interstitial O near the Al2O3/Si(001) interface, 0.6 Å into the Si from interface 2, the lower (001) face of Si against Al2O3, bonded to 2 Si at charge 0, bonded to 2 Al at charge -2, Fermi level at the VBM of Si, against O2 molecules / HISS (remark: one site in one model; not converged with the cell's size; not checked against measurements) / formation energy, charge state 0 -3.94 eV
atomic H adsorbed on Ni/Si-terminated NiSi(111) precovered with 6.9 Cl per nm², 1.16 nm² cell / RPBE//rev-vdW-DF2 (remark: the same calculation in rev-vdW-DF2 missed its lab check on clean surfaces; the layer rearranges into a higher form than its reference, and a lower one may exist) / ΔE_f (vs. H2(g)) 0.14 eV / ΔE_ads relative to the clean surface (positive = weaker adsorption) 0.67 eV
Cl interstitial defect in amorphous In2O3, relative to ½Cl2 with E_F at the conduction band minimum, for a site whose q = -1 configuration is chloride, Cl bridging two In atoms at 2.48 and 2.82 Å / r2SCAN (remark: a learned potential made the glass; not checked against measurements; one site in one model) / formation energy of the defect in the -1 charge state -1.32 eV
SiH3 adsorbed on the F-precovered (16.9 nm⁻²), Si-terminated (112) surface of tetragonal WSi2, A = 1.24 nm² / optB88-vdW//rev-vdW-DF2 (remark: the same calculation in rev-vdW-DF2 missed its lab check on clean surfaces; the surface itself rearranges; the layer rearranges into a higher form than its reference, and a lower one may exist; the layer has a lower arrangement that the search missed; may include a further rebuilding of the surface) / formation energy relative to SiH4(g) and H2(g) 0.23 eV
Al(CH3)2* on Al/Co-terminated CoAl(110) precovered with 14.3 Al*/nm², A = 0.91 nm² / RPBE//rev-vdW-DF2 (remark: the same calculation in rev-vdW-DF2 missed its lab check on clean surfaces; an adsorbed state may be short-lived) / formation energy referenced to solid Al and gas-phase CH4 and H2 1.20 eV / ΔE_ads relative to the clean surface (positive = weaker adsorption) 0.64 eV
SiI2OH adsorbed on Si-terminated Mo5Si3(110) / rev-vdW-DF2 (remark: this method missed its lab check; some starts fell apart, so it may be short-lived) / formation energy with H2O(g), SiH4(g), HI(g) and H2(g) as reference species -3.79 eV
H adatom on Mo(321) precovered with 6.3 Br atoms per nm², A = 1.11 nm² / RPBE//rev-vdW-DF2 (remark: the same calculation in rev-vdW-DF2 missed its lab check on clean surfaces) / ΔE_f (vs. H2(g)) -0.49 eV / ΔE_ads relative to the clean surface (positive = weaker adsorption) 0.20 eV
O2_i molecule in a-In-Ga-Zn-O at an In:Ga:Zn atomic ratio of 2:1:3, located by a void, where at net charge 0 it sits as triplet molecular O2, one O free of metal bonds and the other forming a 2.39 Å Zn–O bond, electron chemical potential at the CBM, gaseous O2 as reference state / r2SCAN (remark: a learned potential made the glass; not checked against measurements, and a related check on crystals missed; without dispersion; one site in one model) / formation energy of the defect in the -2 charge state 0.07 eV
Ga-on-As substitution close to the interface of a pseudomorphic In0.5Ga0.5As layer on InP(001), 6.7 Å into the In0.5Ga0.5As from interface 1, at a site bonded to 2 Ga + 2 In, Fermi level at the VBM of In0.5Ga0.5As, against α-Ga and grey As / HISS (remark: one site in one model; a hybrid's energy for a metal is a doubtful reference; not checked against measurements) / formation energy, charge state 0 2.44 eV / formation energy, charge state -1 2.98 eV / formation energy, charge state -2 3.90 eV
As-vacancy defect near the interface between Al2O3 and In0.5Ga0.5As(110), 7.1 Å into the In0.5Ga0.5As from interface 1, the upper (110) face of In0.5Ga0.5As against Al2O3, at a site bonded to 2 Ga + 2 In, Fermi level at the VBM of In0.5Ga0.5As, against grey As / HISS (remark: one site in one model; not checked against measurements) / formation energy, charge state +1 2.48 eV / formation energy, charge state 0 3.44 eV / formation energy, charge state -1 4.13 eV
CHCHCHCHC adsorbed on Al/Ru-terminated RuAl(110) / r2SCAN+rVV10//rev-vdW-DF2 (remark: the same calculation in rev-vdW-DF2 missed its lab check; the slab's lower magnetic state isn't used) / formation energy relative to CH4(g) and H2(g) 5.13 eV
O interstitial near the amorphous SiO2/monolayer MoS2 interface, 0.1 Å into the monolayer MoS2 from interface 1, bonded to 1 S at charge 0, bonded to 1 S at charge -2, Fermi level at the VBM of monolayer MoS2, against O2 molecules / r2SCAN+rVV10 (remark: one site in one model; a charge may be bound only by the small cell; not checked against measurements) / formation energy, charge state -1 1.15 eV
interstitial-type H defect near the boundary of non-crystalline HfO2 on non-crystalline SiO2, within amorphous HfO2, 0.8 Å off interface 1, attached to 1 O in charge state q = +1, to 2 Hf in charge state q = -1, electron chemical potential at the VBM of a-HfO2, H2 molecules as reference / HISS (remark: one site in one model; not checked against measurements) / formation energy, charge state +1 -3.56 eV / formation energy, charge state -1 4.94 eV
Al(iPr-amd)(C2H5) adsorbed on Al/Cu-terminated η2-CuAl(001) (axes b < c < a), iPr-amd: N,N'-diisopropylacetamidinate / optB88-vdW//rev-vdW-DF2 (remark: the same calculation in rev-vdW-DF2 missed its lab check) / energy of formation from Al(s), CH4(g), NH3(g) and H2(g) 4.63 eV
Ir(C2H4) adsorbed on Ir(111) precovered with 5.8 N per nm², 1.03 nm² cell / RPBE//rev-vdW-DF2 (remark: the same calculation in rev-vdW-DF2 missed its lab check on clean surfaces) / formation energy referenced to solid Ir and gas-phase CH4 and H2 2.96 eV / ΔE_ads relative to the clean surface (positive = weaker adsorption) 0.47 eV
fluorine interstitial defect in a-In-Ga-O, In/Ga = 1/1, site where it relaxes to a fluoride ion in the -1 charge state, d(F–In) = 2.18, 2.23, 2.28 Å, E_F = E_C, μ_F = ½E(F2) / r2SCAN (remark: a learned potential made the glass; not checked against measurements; one site in one model) / formation energy of the defect in the -1 charge state -2.94 eV
O vacancy near the interface of monoclinic ZrO2 with its (001) face on amorphous SiO2, 0.6 Å into the amorphous SiO2 from interface 2, at a site bonded to 1 Si + 1 Zr, Fermi level at the VBM of monoclinic ZrO2, against O2 molecules / r2SCAN (remark: one site in one model; not checked against measurements) / formation energy, charge state +1 3.14 eV / formation energy, charge state 0 5.69 eV / formation energy, charge state -1 9.84 eV
SiBr adsorbed on Si-terminated ZrSi2(021) (axes c < a < b) / optB88-vdW//rev-vdW-DF2 (remark: the same calculation in rev-vdW-DF2 missed its lab check) / formation energy relative to SiH4(g), HBr(g) and H2(g) -1.66 eV
interstitial O near the interface of amorphous HfO2 on amorphous Al2O3, 0.9 Å into the amorphous HfO2 from interface 1, bonded to 1 Hf + 1 O at charge +2, bonded to 2 Al + 1 Hf at charge -2, Fermi level at the VBM of amorphous HfO2, against O2 molecules / HISS (remark: one site in one model; includes a wider rearrangement of the stack; not checked against measurements) / formation energy, charge state +2 -2.58 eV
atomic Si adsorbed on Ru/Si-terminated CsCl-type RuSi(110) precovered with 6.2 C per nm², A = 0.97 nm² / RPBE//rev-vdW-DF2 (remark: the same calculation in rev-vdW-DF2 missed its lab check on clean surfaces; the surface itself rearranges; may include a further rebuilding of the surface) / formation energy relative to SiH4(g) and H2(g) 0.40 eV / ΔE_ads relative to the clean surface (positive = weaker adsorption) 0.13 eV
interstitial carbon near the 4H-SiC(11-20)/SiO2 interface, 2.5 Å into the amorphous SiO2 from interface 2, bonded to 2 O + 1 Si at charge +2, bonded to 2 O + 1 Si at charge -2, Fermi level at the VBM of 4H-SiC, against graphite / r2SCAN (remark: one site in one model; includes a wider rearrangement of the stack; not checked against measurements) / formation energy, charge state 0 3.06 eV
interstitial carbon near the 4H-SiC(0001)/Al2O3 interface, 0.7 Å into the amorphous Al2O3 from interface 1, the Si face, (0001), of 4H-SiC against Al2O3, bonded to 1 C + 3 Si at charge +2, bonded to 4 Si at charge -2, Fermi level at the VBM of 4H-SiC, against graphite / r2SCAN (remark: one site in one model; includes a wider rearrangement of the stack; the defect moves or rebonds away from this site; not converged with the cell's size; not checked against measurements) / formation energy, charge state -1 6.34 eV / formation energy, charge state -2 6.99 eV
NHN adsorbed on Rh(100) / r2SCAN+rVV10//rev-vdW-DF2 (remark: the same calculation in rev-vdW-DF2 missed its lab check) / formation energy relative to NH3(g) and H2(g) 0.82 eV
CH3CH(CH3)O(ads) on Co(0001) / RPBE//rev-vdW-DF2 (remark: the same calculation in rev-vdW-DF2 missed its lab check) / formation energy relative to CH4(g), H2O(g) and H2(g) 2.54 eV
Hf(NH2)(HI)I adsorbed on HfN(100) exposing both Hf and N atoms / RPBE//rev-vdW-DF2 (remark: the same calculation in rev-vdW-DF2 missed its lab check; some starts fell apart, so it may be short-lived) / energy of formation from Hf(s), HI(g), NH3(g) and H2(g) -2.34 eV
HCO adsorbed at Ru(0001) with 1.3 nm⁻² of pre-adsorbed chd, 1.59 nm² cell, chd: 1,3-cyclohexadiene / optB88-vdW//rev-vdW-DF2 (remark: the same calculation in rev-vdW-DF2 missed its lab check on clean surfaces; an adsorbed state may be short-lived; the search may have missed a lower arrangement of the layer) / formation energy relative to CH4(g), H2O(g) and H2(g) 1.07 eV
PCH3 adsorbate on Al/Cu-terminated θ-phase CuAl2(101) / r2SCAN+rVV10//rev-vdW-DF2 (remark: the same calculation in rev-vdW-DF2 missed its lab check) / formation energy relative to CH4(g), PH3(g) and H2(g) -0.44 eV
O adatom on the Al-terminated (100) surface of NiAl / optB88-vdW//rev-vdW-DF2 (remark: the same calculation in rev-vdW-DF2 missed its lab check) / formation energy relative to H2O(g) and H2(g) -2.02 eV
Mo(PF3)(ads) on β-Mo2N(001) (Mo/N-term.) / optB88-vdW//rev-vdW-DF2 (remark: the same calculation in rev-vdW-DF2 missed its lab check) / energy of formation from Mo(s), HF(g), PH3(g) and H2(g) -1.34 eV
a Ga vacancy near the interface of Al2SiO5 on GaN(0001), 6.1 Å into the GaN from interface 1, the Ga face, (0001), of GaN against Al2SiO5, at a site bonded to 4 N, Fermi level at the VBM of GaN, against α-Ga / HISS (remark: one site in one model; a broken-symmetry spin state; a hybrid's energy for a metal is a doubtful reference; not checked against measurements) / formation energy, charge state +1 6.73 eV
SiH2I on Co/Si-terminated CoSi(100) with 3.4 preadsorbed CH2CHCH2 per nm², A = 1.17 nm² / RPBE//rev-vdW-DF2 (remark: the same calculation in rev-vdW-DF2 missed its lab check on clean surfaces; the layer rearranges into a higher form than its reference, and a lower one may exist) / formation energy relative to SiH4(g), HI(g) and H2(g) -0.52 eV / ΔE_ads relative to the clean surface (positive = weaker adsorption) 1.26 eV
AlCl2 adsorbed on Al/Ir-terminated IrAl(110) precovered with 11.7 F per nm², 1.02 nm² cell / r2SCAN+rVV10//rev-vdW-DF2 (remark: the same calculation in rev-vdW-DF2 missed its lab check on clean surfaces; the surface itself rearranges; an adsorbed state may be short-lived; the layer has a lower arrangement that the search missed; may include a further rebuilding of the surface) / formation energy referenced to solid Al and gas-phase HCl and H2 -5.27 eV